Calculated properties

intermetallic Mg₄RhCu [I422], (110)-oriented surface, half a layer of Mg termination above Mg by r2SCAN -> surface energy 1.2 J/m2
Zn8Se7S [F-43m], self-trapped electron by r2SCAN (remark: no self-trapped carrier was found) -> trapping energy 0.00 eV
lithium nitride (LiN₃) [C2/m], O dopant on a N site, site 4i at 0.38 0 0.26 by r²SCAN with HSE06 band edges -> unpaired electrons (charge +1) 0.00, unpaired electrons (charge 0) 1, unpaired electrons (charge -1) 0.00, unpaired electrons (charge -2) 1
YSiSe₃ [P2₁/c], Si vacancy, in the growth that favours it most by r²SCAN with HSE06 band edges (remark: further charges may be stable) -> formation energy with Fermi level at valence band top (charge -4) 8.97 eV